Computed values

At the MACE-MPA-0 (machine-learned potential) level, rhombohedral Ca4Pt3 (R-3m, No. 166) shows a V/N of 24.2 Å^3/atom.

At the PET-OMat-S (machine-learned potential) level, the (100) monoclinic Co2Ni7Pt2 surface (C2/m, No. 12) (11.4 Å film) shows a γ_surf of 2.56 J/m².

According to DFT-r2SCAN, neutral antisite Zr on the Pt sublattice (Zr_{Pt}) in hexagonal Pt3Ti2Zr3 (P6_3/mcm, No. 193) (32-atom cell, from the pure elements) has a defect formation enthalpy ΔHf of 3.51 eV.

At the DFT-r2SCAN level, Ge incorporated on the Si sublattice (Ge_{Si}) (3-fold site) in monoclinic Cu4Sc3Si4 (C2/m, No. 12) (1 in 12) shows a density of states N(E) averaged over approximately EF ± 0.4 eV of 0.236 states/eV per atom.

At the DFT-PBEsol level, a neutral O interstitial in MgMnAu14 (P4/mmm) (32-atom cell) shows a density of states N(E) averaged over approximately EF ± 0.4 eV of 0.324 states/eV per atom and an electron spin polarization in an energy window around EF of -12.42 %.

At the DFT-r2SCAN level, Pd substituting for Au in Mg2Y3Au2AgIn (Cm) (1 in 6) shows an a-axis length of 7.678 angstrom, a length of lattice vector b of 13.15 angstrom, a cell parameter along the c axis of 4.053 angstrom, a doped-site bond distance d_avg, averaged over the 9 nearest neighbours of 2.990 angstrom and a relative change in volume per atom of -0.446 %.

According to DFT-PBEsol, tetragonal Cu3La2MgZn4 (P-4m2, No. 115) has a density of states N(E) averaged over approximately EF ± 0.4 eV of 0.699 states/eV per atom.

According to DFT-PBEsol, a thin (110)-oriented layer of Al5Co2Ir2Ni (about 8 Å thick ({101} on the underlying tetragonal axes), with Ag for the outermost Al) has a calculated band gap of 0.00 eV.